DFT results

ordered Cd₀.₂₅Zn₀.₇₅Te (space group Pm)
functional: PBEsol
average nearest-neighbor distance at the 4-coordinate Te site: 2.678 Å

ordered Hg₀.₂₅Zn₀.₇₅Te (space group Cm)
functional: PBEsol
average nearest-neighbor distance at the 4-coordinate Te site: 2.673 Å

CuCd2GaTe4 (space group Cm)
functional: PBE
average nearest-neighbor distance at the 4-coordinate Te site: 2.755 Å

magnesium cadmium calcium telluride Mg₂CdCaTe₄ (space group Cm)
functional: r2SCAN
average nearest-neighbor distance at the 4-coordinate Te site: 2.881 Å